First-principles data

orthorhombic Ir6Nd2La (Imma, No. 74) by r2SCAN → energy of formation -0.78 eV/atom
Ag2GeS3 (P21/c) by r2SCAN+rVV10 → energy of formation -0.27 eV/atom; vs experimental value: Ag2GeS3 (Cmc21): formation enthalpy = -198 kJ/mol (298 K, EMF)
Dy3Pt7Ge4 (C2/m) by r2SCAN → energy of formation -1.02 eV/atom
hexagonal NiCa2Si3 (P6/mmm, No. 191) by r2SCAN → energy of formation -0.61 eV/atom
rhombohedral Ga2Fe2Ac3NdO12 (R32, No. 155) by HSE06 → energy of formation -2.73 eV/atom
orthorhombic InPdSb (Aem2, No. 39) by r2SCAN → energy of formation -0.38 eV/atom
Cs2Sr7 (P-3m1) by r2SCAN+rVV10 → energy of formation 0.03 eV/atom
tetragonal MnFe2Si (P4_2/mmc, No. 131) by r2SCAN → energy of formation -0.15 eV/atom
Ni2Pt (P4/mmm) by r2SCAN → energy of formation 0.00 eV/atom
orthorhombic Bi3Rh (Pnma, No. 62) by r2SCAN+rVV10 → energy of formation -0.13 eV/atom
ZnBeSe2 (Pmc21) by HSEsol → energy of formation -0.88 eV/atom
trigonal Ag5LiBr6 (P3m1, No. 156) by r2SCAN+D4 → energy of formation -0.59 eV/atom
Ba3CuV4(PO4)8 (P1) by r2SCAN+U → energy of formation -2.64 eV/atom
tetragonal WCs2NIBr4 (I4mm, No. 107) by HSE06 → energy of formation -1.04 eV/atom
LiNb8B3O8 (P-3m1) by r2SCAN → energy of formation -1.79 eV/atom
tetragonal Nb3Ra2CsO10 (P4/mmm, No. 123) by r2SCAN → energy of formation -2.98 eV/atom
tetragonal Zn4Li3AsS8 (P-4, No. 81) by r2SCAN → energy of formation -0.91 eV/atom
hexagonal CaLiAs (P6_3mc, No. 186) by r2SCAN+rVV10 → energy of formation -1.22 eV/atom
hexagonal V2CrTe3 (P6_3/mcm, No. 193) by r2SCAN+rVV10 → energy of formation -0.52 eV/atom
orthorhombic Al3Mo2B2 (Cmmm, No. 65) by r2SCAN → energy of formation -0.32 eV/atom
NiRuGa2 (P4/mmm) by r2SCAN → energy of formation -0.40 eV/atom
hexagonal AuKTe (P6_3/mmc, No. 194) by r2SCAN+rVV10 → energy of formation -0.73 eV/atom
monoclinic NaGeS2 (P2/m, No. 10) by HSE06 → energy of formation -0.78 eV/atom
LaRuRhH2 (C2/c) by r2SCAN → energy of formation -0.37 eV/atom
monoclinic Ti19Zn10O48 (C2, No. 5) by HSE06 → energy of formation -2.73 eV/atom
CsAg2Cd4 (I4/mcm) by r2SCAN+rVV10 → energy of formation -0.02 eV/atom
tetragonal ordered Sn0.25Ge0.25Si0.5 (I-42d, No. 122) by r2SCAN+rVV10 → energy of formation 0.10 eV/atom
tetragonal Ni2PrAs2 (P4/nmm, No. 129) by r2SCAN → energy of formation -0.88 eV/atom
Ba2CuMgO2SeF (P4/nmm) by HSE06+D3 → energy of formation -2.54 eV/atom
tetragonal Ga3Re2 (I4/mmm, No. 139) by optB86b-vdW → energy of formation 0.20 eV/atom
trigonal AgPr18Cs17S36 (P3m1, No. 156) by HSEsol → energy of formation -1.99 eV/atom
hexagonal NdB3N4 (P-62c, No. 190) by r2SCAN → energy of formation -1.34 eV/atom